BiTb3O6 (Ia-3)
functional: HSE06 hybrid DFT
E_f: -3.0 eV per atom

Mo2ZnO4 (C2/c)
functional: r2SCAN meta-GGA
E_f: -1.7 eV per atom

Ti36N43 (R3)
functional: r2SCAN meta-GGA
E_f: -1.8 eV per atom

B3As2P (Imm2)
functional: HSE06+D3
E_f: -0.3 eV per atom